Compound  Space group  Theory  Volume per atom [Å³/atom]
Cu3GaO3  R-3m  r²SCAN  11.5
CoScVS4  Cm  r²SCAN+rVV10  17.4
Cs2Ag4CdFe6F26  C2/m  r²SCAN  15.3
Fe4Be21B3  R-3m  r²SCAN  7.7
LiAg2VO4  I-42m  r²SCAN  13.2
CrMnAsF  Pmmn  r²SCAN+rVV10  15.0
Mn4Si  Pm-3m  r²SCAN  18.2
LaBi3O6  P21  r²SCAN+rVV10  16.6
TiH  Fm-3m  r²SCAN  9.1
BiGeS4  P-1  r²SCAN+rVV10  25.1
ZnFeO2  P-4m2  r²SCAN+U  12.1
CaAg2VO4  P-1  r²SCAN+U  15.2